{"formula": "Cu4Li3", "sg": "C2/m", "xc": "PBEsol", "average volume per atom [Å³/atom]": 12}
{"formula": "TaPt5", "sg": "Cmmm", "case": "(010) surface, 11.8 Å film", "xc": "HSE06", "D(E) averaged from about 0.2 eV below to about 0.2 eV above E_F [states/eV per atom]": 0.512}